First-principles data

Formula  Space group  System  Theory  Remark  Surface energy σ [J/m2]  lab value
(0001) 4H hexagonal silver surface  -  11.7 Å film  WC  doubtful: it includes the strain energy of another functional's geometry  1.0  Ag (Fm-3m): mean surface energy = 1.14 J/m²
(110) strontium hexaboride surface  #221  14.8 Å film  PBEsol+D3  doubtful: it includes the strain energy of another functional's geometry  3.3  -
(100) LaSi₂NbO₈ surface  #119  6.9 Å film  DFT (PBEsol)  -  0.5  -
(0001) α-rhodium(III) oxide surface  -  14.0 Å film  DFT (PBEsol)  doubtful: it includes the strain energy of another functional's geometry  1.5  -
(110) Sn₂S₃Te surface  #44  5.4 Å film  DFT (PBEsol)  doubtful: it includes the strain energy of another functional's geometry  0.4  -
(10-10) Al₆CuPt₂ surface  #164  14.3 Å film  DFT (PBE)  -  1.5  -
(11-20) InScN₂ surface  #166  4.9 Å film  MACE-MPA-0 (machine-learned potential)  -  1.9  -
rock-salt KCl  Fm-3m  (110) surface, 13.3 Å film  DFT (r2SCAN)  -  0.3  KCl (Fm-3m): mean surface energy = 0.11 J/m² (298 K)